Relaxed structures from a DFT study of O3 adsorbed on bare 4H-SiC(11-20)

They can include metastable forms and reference structures, such as a clean host or a free molecule. Learned potentials proposed many of the starting structures, and made any amorphous part.

A slab (56 C, 3 O and 56 Si atoms), relaxed in r2SCAN+rVV10 with the first 48 atoms held:
115
Lattice="10.6518 0 0 0 10.0683 0 0 0 26" pbc="T T F"
C 5.322 3.176 5
C 10.648 3.176 5
C 0.009 8.21 5
C 5.334 8.21 5
C 3.58 0.685 5.093
C 8.906 0.686 5.093
C 1.751 5.72 5.093
C 7.077 5.72 5.093
Si 0.177 4.915 5.233
Si 5.503 4.915 5.233
Si 5.154 9.95 5.233
Si 10.48 9.95 5.233
Si 3.742 2.418 5.278
Si 9.068 2.418 5.278
Si 1.589 7.452 5.278
Si 6.915 7.453 5.278
Si 2.654 0.008 6.533
Si 7.98 0.009 6.532
C 0.896 0.635 6.545
C 6.222 0.635 6.545
Si 0.884 2.519 6.497
Si 6.21 2.519 6.497
Si 2.677 5.043 6.533
Si 8.003 5.043 6.533
C 4.435 5.669 6.545
C 9.761 5.669 6.545
Si 4.447 7.553 6.497
Si 9.773 7.553 6.497
C 2.646 3.164 6.559
C 7.971 3.164 6.558
C 2.685 8.198 6.559
C 8.011 8.198 6.559
C 3.536 0.614 8.109
C 8.862 0.615 8.109
Si 3.553 2.506 8.117
Si 8.879 2.507 8.117
C 0.009 3.133 8.095
C 5.335 3.133 8.095
Si 0.018 5.021 8.114
Si 5.344 5.021 8.114
C 1.795 5.648 8.109
C 7.121 5.649 8.109
Si 1.778 7.54 8.117
Si 7.104 7.542 8.118
C 5.322 8.167 8.096
C 10.648 8.167 8.095
Si 5.313 10.055 8.114
Si 10.639 10.055 8.114
C 0.885 0.616 9.646
C 6.213 0.62 9.639
Si 0.882 2.513 9.646
Si 6.208 2.518 9.644
C 2.659 3.142 9.646
C 7.986 3.143 9.644
Si 2.671 5.03 9.646
Si 7.993 5.03 9.645
C 4.449 5.649 9.649
C 9.772 5.65 9.645
Si 4.445 7.538 9.635
Si 9.775 7.544 9.645
C 7.999 8.177 9.647
Si 2.661 10.065 9.647
Si 7.99 10.064 9.644
C 2.67 8.177 9.65
C 3.536 0.615 11.186
C 8.863 0.611 11.181
Si 3.553 2.512 11.178
Si 8.877 2.506 11.173
C 0.009 3.131 11.195
C 5.332 3.135 11.188
Si 0.019 5.021 11.178
Si 5.338 5.024 11.203
C 1.798 5.645 11.183
C 7.116 5.647 11.176
Si 1.774 7.533 11.179
Si 7.112 7.531 11.174
C 5.338 8.178 11.182
C 10.643 8.166 11.2
Si 5.309 10.065 11.16
Si 10.641 10.055 11.179
C 6.222 0.627 12.716
C 2.649 3.162 12.74
C 7.963 3.156 12.725
C 9.747 5.666 12.738
Si 4.44 7.519 12.692
C 2.698 8.195 12.743
C 7.987 8.202 12.739
Si 2.659 0.006 12.764
Si 7.984 0.012 12.757
C 0.9 0.633 12.751
Si 0.885 2.52 12.797
Si 6.192 2.537 12.79
Si 2.692 5.046 12.767
Si 7.988 5.038 12.753
C 4.461 5.659 12.766
Si 9.769 7.548 12.8
Si 3.745 2.429 14.035
Si 9.056 2.418 14.011
Si 0.162 4.912 14.049
Si 1.591 7.445 14.025
Si 5.174 0.01 14.072
Si 7.01 7.412 14.088
Si 10.478 9.952 14.062
C 3.558 0.685 14.229
C 8.9 0.683 14.197
C 1.728 5.716 14.178
C 7.072 5.693 14.178
C 5.329 3.157 14.283
C 10.638 3.173 14.285
Si 5.421 4.959 14.306
C 0.01 8.214 14.287
C 5.353 8.255 14.353
O 4.495 7.833 15.405
O 4.639 5.501 15.724
O 5.137 6.744 16.17

A slab (56 C, 3 O and 56 Si atoms), relaxed in r2SCAN+rVV10 with the first 48 atoms held:
115
Lattice="10.6518 0 0 0 10.0683 0 0 0 26" pbc="T T F"
C 5.322 3.176 5
C 10.648 3.176 5
C 0.009 8.21 5
C 5.334 8.21 5
C 3.58 0.685 5.093
C 8.906 0.686 5.093
C 1.751 5.72 5.093
C 7.077 5.72 5.093
Si 0.177 4.915 5.233
Si 5.503 4.915 5.233
Si 5.154 9.95 5.233
Si 10.48 9.95 5.233
Si 3.742 2.418 5.278
Si 9.068 2.418 5.278
Si 1.589 7.452 5.278
Si 6.915 7.453 5.278
Si 2.654 0.008 6.533
Si 7.98 0.009 6.532
C 0.896 0.635 6.545
C 6.222 0.635 6.545
Si 0.884 2.519 6.497
Si 6.21 2.519 6.497
Si 2.677 5.043 6.533
Si 8.003 5.043 6.533
C 4.435 5.669 6.545
C 9.761 5.669 6.545
Si 4.447 7.553 6.497
Si 9.773 7.553 6.497
C 2.646 3.164 6.559
C 7.971 3.164 6.558
C 2.685 8.198 6.559
C 8.011 8.198 6.559
C 3.536 0.614 8.109
C 8.862 0.615 8.109
Si 3.553 2.506 8.117
Si 8.879 2.507 8.117
C 0.009 3.133 8.095
C 5.335 3.133 8.095
Si 0.018 5.021 8.114
Si 5.344 5.021 8.114
C 1.795 5.648 8.109
C 7.121 5.649 8.109
Si 1.778 7.54 8.117
Si 7.104 7.542 8.118
C 5.322 8.167 8.096
C 10.648 8.167 8.095
Si 5.313 10.055 8.114
Si 10.639 10.055 8.114
C 0.886 0.617 9.644
C 6.214 0.62 9.641
Si 0.887 2.511 9.647
Si 6.21 2.514 9.648
C 2.661 3.144 9.649
C 7.987 3.142 9.644
Si 7.993 5.028 9.643
C 4.449 5.646 9.642
C 9.77 5.65 9.638
Si 4.437 7.538 9.629
Si 9.771 7.543 9.641
C 2.662 8.174 9.647
C 7.998 8.176 9.642
Si 2.663 10.06 9.646
Si 7.988 10.062 9.644
Si 2.674 5.03 9.651
C 3.54 0.62 11.177
C 8.862 0.612 11.181
Si 3.558 2.509 11.184
Si 8.878 2.504 11.176
C 0.009 3.132 11.195
C 5.336 3.128 11.198
Si 0.015 5.02 11.17
Si 5.338 5.024 11.201
C 7.115 5.646 11.166
C 1.784 5.654 11.187
Si 1.778 7.55 11.208
Si 7.097 7.531 11.165
C 5.334 8.178 11.158
C 10.642 8.171 11.189
Si 5.309 10.059 11.166
Si 10.641 10.057 11.178
C 0.913 0.641 12.739
C 6.217 0.587 12.745
C 7.964 3.149 12.728
C 2.654 3.172 12.748
Si 7.971 5.035 12.746
C 4.463 5.676 12.729
C 9.734 5.665 12.715
Si 4.409 7.533 12.657
C 2.681 8.197 12.727
C 7.971 8.197 12.719
Si 2.666 10.053 12.749
Si 0.899 2.524 12.796
Si 6.197 2.513 12.811
Si 2.712 5.056 12.76
Si 9.743 7.535 12.766
Si 7.983 10.066 12.755
Si 3.745 2.433 14.048
Si 9.056 2.427 14.023
Si 0.133 4.941 14.033
Si 10.498 9.954 14.041
C 1.683 5.795 14.091
Si 7.027 7.423 14.102
Si 5.17 9.999 14.122
C 3.59 0.696 14.171
C 8.92 0.688 14.183
C 7.058 5.7 14.155
C 0.014 8.204 14.171
C 5.317 3.195 14.253
C 10.638 3.198 14.268
Si 5.366 5.014 14.341
Si 1.77 7.634 14.335
C 5.293 8.143 14.413
O 4.47 7.546 15.269
O 4.614 5.579 15.647
O 2.361 8.343 15.627

A slab (56 C, 3 O and 56 Si atoms), relaxed in r2SCAN+rVV10 with the first 48 atoms held:
115
Lattice="10.6518 0 0 0 10.0683 0 0 0 26" pbc="T T F"
C 5.322 3.176 5
C 10.648 3.176 5
C 0.009 8.21 5
C 5.334 8.21 5
C 3.58 0.685 5.093
C 8.906 0.686 5.093
C 1.751 5.72 5.093
C 7.077 5.72 5.093
Si 0.177 4.915 5.233
Si 5.503 4.915 5.233
Si 5.154 9.95 5.233
Si 10.48 9.95 5.233
Si 3.742 2.418 5.278
Si 9.068 2.418 5.278
Si 1.589 7.452 5.278
Si 6.915 7.453 5.278
Si 2.654 0.008 6.533
Si 7.98 0.009 6.532
C 0.896 0.635 6.545
C 6.222 0.635 6.545
Si 0.884 2.519 6.497
Si 6.21 2.519 6.497
Si 2.677 5.043 6.533
Si 8.003 5.043 6.533
C 4.435 5.669 6.545
C 9.761 5.669 6.545
Si 4.447 7.553 6.497
Si 9.773 7.553 6.497
C 2.646 3.164 6.559
C 7.971 3.164 6.558
C 2.685 8.198 6.559
C 8.011 8.198 6.559
C 3.536 0.614 8.109
C 8.862 0.615 8.109
Si 3.553 2.506 8.117
Si 8.879 2.507 8.117
C 0.009 3.133 8.095
C 5.335 3.133 8.095
Si 0.018 5.021 8.114
Si 5.344 5.021 8.114
C 1.795 5.648 8.109
C 7.121 5.649 8.109
Si 1.778 7.54 8.117
Si 7.104 7.542 8.118
C 5.322 8.167 8.096
C 10.648 8.167 8.095
Si 5.313 10.055 8.114
Si 10.639 10.055 8.114
C 0.887 0.617 9.647
C 6.213 0.617 9.641
Si 0.889 2.515 9.643
Si 6.211 2.514 9.631
C 2.664 3.14 9.65
C 7.987 3.143 9.642
Si 2.67 5.028 9.645
Si 7.99 5.032 9.649
C 4.445 5.649 9.645
C 9.768 5.65 9.644
Si 4.446 7.539 9.644
Si 9.773 7.544 9.646
C 2.671 8.178 9.648
C 7.996 8.176 9.647
Si 2.661 10.063 9.646
Si 7.991 10.061 9.642
C 3.546 0.622 11.19
C 8.867 0.613 11.175
Si 3.549 2.52 11.199
Si 8.895 2.508 11.164
C 0.019 3.134 11.189
C 5.326 3.144 11.162
Si 0.012 5.024 11.179
Si 5.332 5.037 11.2
C 1.792 5.646 11.176
C 7.111 5.648 11.18
Si 1.776 7.535 11.176
Si 7.103 7.535 11.178
C 5.32 8.163 11.196
C 10.649 8.164 11.198
Si 5.314 10.044 11.16
Si 10.64 10.051 11.176
Si 2.643 0.003 12.734
C 6.233 0.635 12.714
Si 6.24 2.51 12.687
C 7.982 3.162 12.709
C 9.733 5.664 12.744
C 2.687 8.204 12.738
C 8.008 8.192 12.733
Si 7.989 10.066 12.747
C 0.895 0.639 12.753
Si 0.896 2.528 12.79
C 2.665 3.155 12.751
Si 2.68 5.043 12.756
Si 7.969 5.047 12.768
C 4.441 5.653 12.756
Si 4.44 7.532 12.794
Si 9.768 7.548 12.799
Si 9.068 2.418 13.993
Si 1.575 7.461 14.014
Si 5.205 9.937 14.022
C 5.297 3.197 14.065
Si 0.153 4.917 14.052
C 1.706 5.74 14.144
Si 6.944 7.439 14.05
Si 10.466 9.953 14.061
C 3.626 0.718 14.159
C 8.891 0.689 14.19
C 7.046 5.709 14.204
Si 3.602 2.569 14.28
C 10.644 3.173 14.277
Si 5.373 5.008 14.305
C 5.347 8.213 14.281
C 10.649 8.222 14.294
O 3.036 3.312 15.687
O 4.42 5.256 15.698
O 4.168 3.987 16.337

A slab (56 C, 3 O and 56 Si atoms, net moment 2 μB), relaxed in r2SCAN+rVV10 with the first 48 atoms held:
115
Lattice="10.6518 0 0 0 10.0683 0 0 0 26" pbc="T T F"
C 5.322 3.176 5
C 10.648 3.176 5
C 0.009 8.21 5
C 5.334 8.21 5
C 3.58 0.685 5.093
C 8.906 0.686 5.093
C 1.751 5.72 5.093
C 7.077 5.72 5.093
Si 0.177 4.915 5.233
Si 5.503 4.915 5.233
Si 5.154 9.95 5.233
Si 10.48 9.95 5.233
Si 3.742 2.418 5.278
Si 9.068 2.418 5.278
Si 1.589 7.452 5.278
Si 6.915 7.453 5.278
Si 2.654 0.008 6.533
Si 7.98 0.009 6.532
C 0.896 0.635 6.545
C 6.222 0.635 6.545
Si 0.884 2.519 6.497
Si 6.21 2.519 6.497
Si 2.677 5.043 6.533
Si 8.003 5.043 6.533
C 4.435 5.669 6.545
C 9.761 5.669 6.545
Si 4.447 7.553 6.497
Si 9.773 7.553 6.497
C 2.646 3.164 6.559
C 7.971 3.164 6.558
C 2.685 8.198 6.559
C 8.011 8.198 6.559
C 3.536 0.614 8.109
C 8.862 0.615 8.109
Si 3.553 2.506 8.117
Si 8.879 2.507 8.117
C 0.009 3.133 8.095
C 5.335 3.133 8.095
Si 0.018 5.021 8.114
Si 5.344 5.021 8.114
C 1.795 5.648 8.109
C 7.121 5.649 8.109
Si 1.778 7.54 8.117
Si 7.104 7.542 8.118
C 5.322 8.167 8.096
C 10.648 8.167 8.095
Si 5.313 10.055 8.114
Si 10.639 10.055 8.114
Si 2.656 0.004 9.633
C 0.881 0.617 9.636
C 6.214 0.618 9.624
Si 0.903 2.511 9.646
Si 6.214 2.51 9.625
C 7.998 3.143 9.646
Si 2.668 5.021 9.644
C 4.439 5.65 9.639
C 9.764 5.651 9.65
Si 4.444 7.541 9.643
Si 9.764 7.548 9.644
C 2.667 8.179 9.639
Si 7.99 10.065 9.645
C 2.678 3.138 9.685
Si 7.987 5.031 9.652
C 7.992 8.178 9.652
Si 5.324 10.038 11.149
Si 10.641 0 11.189
C 3.548 0.619 11.16
C 8.866 0.608 11.18
Si 8.93 2.502 11.162
C 0.052 3.141 11.208
C 5.34 3.157 11.175
Si 0.001 5.024 11.183
Si 5.329 5.051 11.189
C 1.772 5.64 11.174
C 7.105 5.655 11.183
Si 1.767 7.526 11.153
Si 7.093 7.541 11.187
C 5.314 8.161 11.186
C 10.647 8.172 11.192
Si 3.576 2.505 11.255
C 6.22 0.608 12.647
Si 6.356 2.444 12.571
Si 2.616 10.035 12.636
C 0.899 0.622 12.703
C 8.036 3.189 12.673
Si 2.663 5.082 12.745
C 4.43 5.668 12.736
C 2.676 8.178 12.677
Si 0.941 2.488 12.799
Si 7.922 5.064 12.789
C 9.702 5.694 12.771
Si 4.466 7.59 12.82
Si 9.749 7.592 12.772
C 7.983 8.17 12.768
Si 7.975 10.054 12.766
C 2.709 3.185 12.892
O 3.516 0.392 13.92
Si 8.988 2.389 14.035
Si 1.637 7.495 14.016
Si 5.141 0.124 14.129
C 5.565 2.966 14.121
Si 0.132 4.969 14.057
Si 6.84 7.471 14.09
C 8.894 0.674 14.172
C 10.584 3.206 14.228
Si 5.268 4.923 14.249
C 6.927 5.699 14.233
C 1.683 5.771 14.157
C 0.081 8.374 14.19
C 5.313 8.364 14.306
Si 10.65 0.169 14.392
Si 3.626 3.078 14.605
C 5.062 1.956 14.891
O 3.987 4.579 15.295
O 0.817 0.953 15.502

A slab (56 C and 56 Si atoms), relaxed in r2SCAN+rVV10 with the first 48 atoms held:
112
Lattice="10.6518 0 0 0 10.0683 0 0 0 26" pbc="T T F"
C 5.322 3.176 5
C 10.648 3.176 5
C 0.009 8.21 5
C 5.334 8.21 5
C 3.58 0.685 5.093
C 8.906 0.686 5.093
C 1.751 5.72 5.093
C 7.077 5.72 5.093
Si 0.177 4.915 5.233
Si 5.503 4.915 5.233
Si 5.154 9.95 5.233
Si 10.48 9.95 5.233
Si 3.742 2.418 5.278
Si 9.068 2.418 5.278
Si 1.589 7.452 5.278
Si 6.915 7.453 5.278
Si 2.654 0.008 6.533
Si 7.98 0.009 6.532
C 0.896 0.635 6.545
C 6.222 0.635 6.545
Si 0.884 2.519 6.497
Si 6.21 2.519 6.497
Si 2.677 5.043 6.533
Si 8.003 5.043 6.533
C 4.435 5.669 6.545
C 9.761 5.669 6.545
Si 4.447 7.553 6.497
Si 9.773 7.553 6.497
C 2.646 3.164 6.559
C 7.971 3.164 6.558
C 2.685 8.198 6.559
C 8.011 8.198 6.559
C 3.536 0.614 8.109
C 8.862 0.615 8.109
Si 3.553 2.506 8.117
Si 8.879 2.507 8.117
C 0.009 3.133 8.095
C 5.335 3.133 8.095
Si 0.018 5.021 8.114
Si 5.344 5.021 8.114
C 1.795 5.648 8.109
C 7.121 5.649 8.109
Si 1.778 7.54 8.117
Si 7.104 7.542 8.118
C 5.322 8.167 8.096
C 10.648 8.167 8.095
Si 5.313 10.055 8.114
Si 10.639 10.055 8.114
Si 2.661 0.003 9.64
C 6.229 0.618 9.612
Si 6.216 2.509 9.625
Si 2.661 5.024 9.638
C 4.435 5.649 9.634
C 9.761 5.65 9.648
Si 4.439 7.54 9.639
C 2.663 8.183 9.642
Si 8.003 10.061 9.647
C 0.886 0.617 9.656
Si 0.898 2.515 9.653
C 2.674 3.14 9.671
C 7.996 3.141 9.651
Si 7.987 5.032 9.652
Si 9.767 7.55 9.652
C 7.992 8.176 9.656
C 3.568 0.63 11.142
C 1.755 5.657 11.149
Si 5.333 10.039 11.118
C 8.878 0.604 11.2
Si 3.567 2.519 11.239
Si 8.92 2.501 11.171
C 0.041 3.127 11.215
C 5.341 3.157 11.176
Si 5.331 5.042 11.171
Si 10.639 5.02 11.185
C 7.102 5.652 11.186
Si 1.755 7.544 11.161
Si 7.088 7.538 11.19
C 5.309 8.157 11.181
C 10.628 8.167 11.216
Si 0.016 10.055 11.208
C 6.205 0.608 12.631
Si 6.32 2.442 12.595
C 8.01 3.173 12.711
Si 2.635 5.076 12.697
C 4.403 5.653 12.703
C 2.674 8.178 12.699
Si 2.803 10.049 12.728
C 1.005 0.646 12.818
Si 0.945 2.535 12.836
C 2.699 3.195 12.815
Si 7.922 5.055 12.791
C 9.698 5.668 12.772
Si 9.732 7.55 12.825
Si 4.436 7.565 12.801
C 7.956 8.164 12.783
Si 7.947 10.044 12.766
Si 4.943 0.104 13.967
Si 9.093 2.416 13.995
Si 1.577 7.466 13.988
Si 0.145 4.929 14.056
C 1.711 5.738 14.145
Si 6.783 7.486 14.095
Si 10.501 9.957 14.063
C 8.919 0.689 14.163
C 5.457 2.91 14.16
Si 5.254 4.876 14.174
C 6.886 5.704 14.215
C 0.009 3.189 14.312
C 0.002 8.221 14.295
C 5.23 8.367 14.299
Si 3.464 3.251 14.643
C 4.795 1.891 14.747
